First-principles data

reaction Ru(cymene)(chd)(g) + 16 O2(g) → Ru(s) + 16 CO2(g) + 11 H2(g), chd: 1,3-cyclohexadiene, cymene: p-cymene
functional: ωB97M-V with measured sublimation enthalpies
remark: this method missed its lab check
reaction enthalpy at 298 K: -65.15 eV

reaction 2 MoOF4(g) + 3/2 SiH4(g) → Mo(s) + MoO2F2(g) + 3/2 SiF4(g) + 3 H2(g)
functional: ωB97M(2) with measured sublimation enthalpies
remark: the same calculation in ωB97M-V missed its lab check
reaction enthalpy at 298 K: -7.35 eV

the reaction NiCp(NO)(g) + Si2H6(g) → NiSi2(s) + CpH(g) + 5/2 H2(g) + NO(g)
functional: ωB97M-V with measured sublimation enthalpies and rev-vdW-DF2's formation energy of the solid
remark: this method missed its lab check
reaction enthalpy at 298 K: -2.11 eV

the reaction Ta(N(CH3)2)5(g) + 2/3 Si3H8(g) → TaSi2(s) + 5 CH3NCH2(g) + 31/6 H2(g)
functional: ωB97M(2) with measured sublimation enthalpies and rev-vdW-DF2's formation energy of the solid
remark: the same calculation in ωB97M-V missed its lab check
reaction enthalpy at 298 K: 4.70 eV

reaction Rh(acac)(CO)2(g) + 3 N2H4(g) → Rh(s) + 4 CO(g) + 7/2 H2(g) + 3 N2(g) + 3 CH4(g), acac: acetylacetonate
functional: CCSD(T) with measured sublimation enthalpies
reaction enthalpy at 298 K: -3.31 eV

reaction 3 Ir(C2H4)2Cp(g) + 5/3 Si3H8(g) → Ir3Si5(s) + 3 CpH(g) + 6 C2H4(g) + 31/6 H2(g)
functional: CCSD(T) with measured sublimation enthalpies and rev-vdW-DF2's formation energy of the solid
reaction enthalpy at 298 K: -5.85 eV

reaction of Ir(CH2CHCH2)3(g) with 9 NH3(g) to give Ir(s), 9 HCN(g) and 33/2 H2(g)
functional: ωB97M-V with measured sublimation enthalpies
remark: this method missed its lab check
reaction enthalpy at 298 K: 15.27 eV

reaction Sc(Me-amd)3(g) + 3 Al(CH3)3(g) → Al3Sc(s) + 3 CH3CHNCH3(g) + 9/2 C2H4(g) + 3 HCN(g) + 6 H2(g), Me-amd: N,N'-dimethylacetamidinate
functional: ωB97M(2) with measured sublimation enthalpies and rev-vdW-DF2's formation energy of the solid
remark: the same calculation in ωB97M-V missed its lab check
reaction enthalpy at 298 K: 11.69 eV